DFT results

Cu₂NaAs₂ (space group I4/mmm, no. 139) by r2SCAN+rVV10 → formation energy -0.3 eV/atom
SbSeCl (space group C2/m, no. 12) by r2SCAN+D4 → formation energy -0.6 eV/atom
CuScGe (space group P4/nmm, no. 129) by r2SCAN meta-GGA → formation energy -0.7 eV/atom
TiP₂Se₂S₄ (space group Fdd2, no. 43) by r2SCAN+rVV10 → formation energy -0.6 eV/atom
AgAsSe₂ (space group Cc, no. 9) by r2SCAN+rVV10 → formation energy -0.1 eV/atom; vs lab value: AgAsSe2 (phase not stated): formation enthalpy -54.4 kJ/mol (298 K, EMF)
ThAcPTe (space group R3m, no. 160) by r2SCAN meta-GGA → formation energy -1.7 eV/atom
Al₂RhLi (space group Fm3̄m, no. 225) by DFT (PBEsol) → formation energy -0.7 eV/atom
Zr2CoH5 (space group P4/ncc) by r2SCAN meta-GGA → formation energy -0.5 eV/atom
BeKAs (space group C2/m, no. 12) by HSE06 hybrid DFT → formation energy -0.5 eV/atom
Sc₃AsO₆ (space group I2₁3, no. 199) by r2SCAN+D4 → formation energy -3.2 eV/atom
AgCdN₃O₆ (space group C2, no. 5) by r2SCAN meta-GGA → formation energy -0.3 eV/atom
PbTh (space group I4₁/amd, no. 141) by r2SCAN+rVV10 → formation energy -0.4 eV/atom